| Compound | Case | Method | Heat of solution of ruthenium on the tungsten sublattice [eV] | Solution energy of Ru on the W site at saturation [eV] | Ru_W defect relaxation volume ΔV_rel [Å³] | Ru–vacancy binding energy for Ru on the W site [eV] |
|---|---|---|---|---|---|---|
| alpha-tungsten carbide | dilute limit of Ru doping | r²SCAN | 0.83 | 0.83 | -1.7 | 0.43 |